Calculated properties

Q: What does r2SCAN give for a tantalum-for-niobium substitution (site 3 of 3) in AuNb₇ (space group #123) (1 in every 28 substituted)?
A: The density of electronic states g(E) within roughly 0.4 eV on either side of the Fermi level is 0.841 states/eV per atom.

Task: estimate the MS1 result for an indium-for-antimony substitution in Pt₂PdSb₂ (space group #166) (1 in every 14 substituted).
Answer: density of electronic states g(E) within roughly 0.4 eV on either side of the Fermi level 0.390 states/eV per atom